DFT results

rhombohedral HgO2Zn (R-3m, no. 166) was studied in r²SCAN, where its density equals 9.20 g/cm³, its energy above competing phases equals 58 meV/atom and its cohesive energy equals 2.87 eV/atom.